Compound, System, Theory, Remark, Energy relative to the free gas (at the transition state for passing through) [eV]
one HF molecule on free-standing monolayer h-BN with a ten-atom hole (two fused rings) whose 8 rim atoms each carry one H, "the relaxed defect's two sides differ, and one is called the upper", RPBE-D3(0) on r2SCAN+rVV10 geometries, "r2SCAN+rVV10 missed its lab check on the few such cases measured; partly strain, at r2SCAN+rVV10's lattice constant; only a gas that has settled in a well meets a barrier", -0.243